NbMoCN in P3m1, Sb substituting for Mo, 25% Sb | r2SCAN | electronic DOS in a window of about ±0.4 eV centered on the Fermi energy 0.418 states/eV per atom
HfCoNiSi2 in C2/m, #12 | PBEsol | electronic DOS in a window of about ±0.4 eV centered on the Fermi energy 0.622 states/eV per atom
PbSi3C3Sn, two-dimensional (2D) nanosheet | PW91 (remark: doubtful) | electronic DOS in a window of about ±0.4 eV centered on the Fermi energy 0.205 states/eV per atom
Hf8C5 in R-3m, #166 | TPSS | electronic DOS in a window of about ±0.4 eV centered on the Fermi energy 0.405 states/eV per atom
VMoN2 in P-3m1, #164 | revPBE | electronic DOS in a window of about ±0.4 eV centered on the Fermi energy 0.449 states/eV per atom
TiCoSi in Pnma, #62 | RPBE | electronic DOS in a window of about ±0.4 eV centered on the Fermi energy 0.781 states/eV per atom
Hf2Ti2NbC4N in Imm2, #44 | PBEsol | electronic DOS in a window of about ±0.4 eV centered on the Fermi energy 0.255 states/eV per atom | ΔH_mix relative to Hf2Ti2NbN5 (Imm2) and Hf2Ti2NbC5 (Imm2) -35.78 meV/atom
BaAu5 in P6/mmm | r2SCAN (remark: doubtful) | electronic DOS in a window of about ±0.4 eV centered on the Fermi energy 0.342 states/eV per atom
ZrTiH2 in Pm, #6 | PBE | electronic DOS in a window of about ±0.4 eV centered on the Fermi energy 0.640 states/eV per atom
CuPt-ordered Ga2AsSb, neutral Sb vacancy, 28-atom supercell | PBE | electronic DOS in a window of about ±0.4 eV centered on the Fermi energy 0.144 states/eV per atom
Ni5Pd3Ag2Cu2In4 in Cm | AM05 | electronic DOS in a window of about ±0.4 eV centered on the Fermi energy 0.547 states/eV per atom
barium disilicide in P6/mmm, #191, As-on-Si substitution, 1/24 substitution | r2SCAN | electronic DOS in a window of about ±0.4 eV centered on the Fermi energy 0.490 states/eV per atom
Hf3TaS3Se5, Cl-on-S substitution (site 3 of 3) in a sheet, doped with 11.1% chlorine | LDA (remark: doubtful: the cells may differ in a second way, such as a distortion that only some of them made, so their differences needn't come from the stated change) | electronic DOS in a window of about ±0.4 eV centered on the Fermi energy 0.263 states/eV per atom
tetragonal chromium monoboride, (110) face, 5.1 Å thick | PBEsol | electronic DOS in a window of about ±0.4 eV centered on the Fermi energy 0.733 states/eV per atom
Ti3Pd5 in P4/mmm, Li substituting for Pd (next to 5 Pd and 5 Ti), 1 in 20 | r2SCAN | electronic DOS in a window of about ±0.4 eV centered on the Fermi energy 0.716 states/eV per atom
hafnium carbide in I4/mmm, #139, +0.5% biaxial strain in the (001) plane | SCAN | electronic DOS in a window of about ±0.4 eV centered on the Fermi energy 0.130 states/eV per atom
LiCoAs in P4/nmm | PBEsol (remark: doubtful) | electronic DOS in a window of about ±0.4 eV centered on the Fermi energy 0.623 states/eV per atom
D022 zirconium trialuminide, neutral antisite Al on the Zr sublattice, 36-atom supercell | r2SCAN+rVV10 | electronic DOS in a window of about ±0.4 eV centered on the Fermi energy 0.316 states/eV per atom
Ti2Rh in I4/mcm, #140, Ag-on-Rh substitution, doped with 25% silver | WC | electronic DOS in a window of about ±0.4 eV centered on the Fermi energy 1.580 states/eV per atom
Ge3C in C2/m, #12, Sb-on-Ge substitution (4-fold site), doped with 16.7% antimony | PBE | electronic DOS in a window of about ±0.4 eV centered on the Fermi energy 0.184 states/eV per atom
zirconium nitride in P6_3/mmc, #194, neutral H interstitial, 36-atom supercell | SCAN | electronic DOS in a window of about ±0.4 eV centered on the Fermi energy 0.243 states/eV per atom
Ta2NbC3 in C2/m | PW91 | electronic DOS in a window of about ±0.4 eV centered on the Fermi energy 0.337 states/eV per atom
barium iron niobate in P4/mmm, #123 | r2SCAN (remark: not the ground state) | electronic DOS in a window of about ±0.4 eV centered on the Fermi energy 0.112 states/eV per atom | spin polarization P close to the Fermi level -37.92 % | largest local spin magnetic moment μ_spin 3.780 μ_B
Hf2S2SeTe in P3m1, Bi substituting for Te, 1 in 4 | rev-vdW-DF2 (remark: doubtful) | electronic DOS in a window of about ±0.4 eV centered on the Fermi energy 0.243 states/eV per atom
MoCr3O8 in Pm, #6 | PBE | electronic DOS in a window of about ±0.4 eV centered on the Fermi energy 0.371 states/eV per atom | spin polarization P close to the Fermi level 68.82 % | largest local spin magnetic moment μ_spin 2.058 μ_B
Si6CGe5 in Cm, #8, Ga-on-Si substitution (site 3 of 6), 1/18 substitution | LDA | electronic DOS in a window of about ±0.4 eV centered on the Fermi energy 0.116 states/eV per atom
breithauptite (nickel antimonide), Sn-on-Sb substitution, 1/16 substitution | optB88-vdW | electronic DOS in a window of about ±0.4 eV centered on the Fermi energy 0.541 states/eV per atom
CaF2-type platinum dialuminide, Si-on-Al substitution, 1/16 substitution | PBE | electronic DOS in a window of about ±0.4 eV centered on the Fermi energy 0.386 states/eV per atom
TaN in P63/mmc, neutral Ta vacancy, 36-atom cell | r2SCAN | electronic DOS in a window of about ±0.4 eV centered on the Fermi energy 0.204 states/eV per atom
TiTaCN in R3m, #160, Bi-on-Ta substitution, 1/7 substitution | r2SCAN+D3(BJ)-ATM | electronic DOS in a window of about ±0.4 eV centered on the Fermi energy 0.301 states/eV per atom
Nb2WCrN2 in P4mm, #99 | PBE | electronic DOS in a window of about ±0.4 eV centered on the Fermi energy 0.353 states/eV per atom
Ge3Si3C2 in R3m, #160 | PBE | electronic DOS in a window of about ±0.4 eV centered on the Fermi energy 0.135 states/eV per atom